First-principles data

PET-MAD-S 1.6 (machine-learned potential) run on La₃PdPt₃Ga₄ (Imm2, No. 44) finished: K0 = 86 GPa
PET-MAD-S 1.6 (machine-learned potential) run on Pd2Bi (Cmc21) finished: K0 = 110 GPa
GGA-PBEsol run on BaLaNO (Pmc2₁, No. 26) finished: K0 = 56 GPa
PET-MAD-S 1.6 (machine-learned potential) run on Lu₂TlF₇ (Cmmm, No. 65) finished: K0 = 67 GPa
PET-OMAD-S (machine-learned potential) run on MoPt₂SiGe₂ (Pmc2₁, No. 26) finished: K0 = 182 GPa
HSE run on Zr3Ti2Ir3 (P63/mcm) finished: K0 = 182 GPa
Stillinger-Weber (force field) run on Cd₂HgS₂Se (Imm2, No. 44) finished: K0 = 59 GPa
MACE-MPA-0 (machine-learned potential) run on TiNb₃ (P4/mmm, No. 123) finished: K0 = 134 GPa